DFT results

formula	space group	system	theory	result
Na3Nb12O31	Pm	-	r²SCAN	theoretical density 4.71 g cm⁻³; formation energy with respect to competing phases 66 meV per atom; cohesive energy E_c 6.45 eV per atom
Y3Ni6Ga2	Im-3m	-	r²SCAN	shear modulus 57 GPa; Young's modulus 146 GPa
ScAlCO	R-3m	temperature: 300, bands: hse06, carriers: electrons, doping: 19	AMSET without the carriers' screening of phonons (r²SCAN's bands fitted to HSE06's, with spin-orbit coupling)	Seebeck coefficient calculated with AMSET at room temperature and an electron concentration of 10¹⁹ cm⁻³ -306 μV K⁻¹; n-type PF_max at room temperature calculated with AMSET 19.5 μW/(cm K²); AMSET power factor at room temperature and optimal electron doping along the most favourable axis 27.3 μW/(cm K²); n-type power factor anisotropy at room temperature (AMSET, best-axis peak over worst-axis value at the same doping) 7.0; peak dimensionless figure of merit for electron carriers at room temperature with an assumed phonon thermal conductivity κ_ph 0.52
Bi2Ga4O9	P21212	temperature: 900, bands: hse06, carriers: electrons, doping: 19	strained cells' stresses (r²SCAN)	P-wave modulus M as provided to AMSET 178 GPa
Li3Cd	I4/mmm	-	phonons alone in r²SCAN, at 300 K	electron mean free path λ at room temperature (r2SCAN, with any SOC correction) 9.1 nm; phonon-limited electrical resistivity at room temperature (r2SCAN, including any spin-orbit correction) 11.70 μΩ·cm
CaMg3Au2	Pmc21	-	r²SCAN	theoretical density 6.52 g cm⁻³; formation energy with respect to competing phases 14 meV per atom; cohesive energy E_c 2.92 eV per atom; N(E_F) 0.41 per eV per atom
Mn3AsH	P4/mmm	-	r²SCAN+DMFT at 600 K with no U on the anions and a fixed double counting, paramagnetic, from the conductivity under 0.5 eV	DMFT plasma frequency from the optical conductivity below 0.5 eV 3.36 eV
CuScAs2O7	C2	-	r²SCAN	shear modulus 38 GPa; Young's modulus 103 GPa